First-principles data

## Bi2 Co3 Cu1 Sn1 Zr3 (P3m1)
r²SCAN+rVV10 results
net moment: 0.0 μB per atom

## Ca2 N8 Si5 (Cc)
DFT (r2SCAN) results
net moment: 0.0 μB per atom

## HgGa2Te2 (R-3m)
r²SCAN+D4 results
net moment: 0.0 μB per atom

## Ag2 Be1 O4 Si1 (Pc)
DFT (r2SCAN) results
net moment: 0.0 μB per atom